DFT results

Calculations on SnSiGe2 (P3m1, no. 156) (P3m1 order with 25% unlike pairs) with r2SCAN meta-GGA (remark: doubtful: it includes the strain energy of another functional's geometry) yield a total-energy difference E − E(ordered P31m) of 1.837 meV per atom.
Calculations on Ta4CN (P-3, no. 147) with GGA-PBE (remark: doubtful: it includes the strain energy of another functional's geometry) yield a total-energy difference E − E(ordered P31m) of -5.679 meV per atom.